{"formula": "10H-SiC", "sg": "No. 156", "case": "uniaxial strain ε = -0.5% along [0001]", "xc": "r2SCAN", "theoretical minimum direct band gap [eV]": 3.541, "expt.": "unstrained SiC (3C, F-43m): smallest direct gap = 6.0 eV (298 K)"}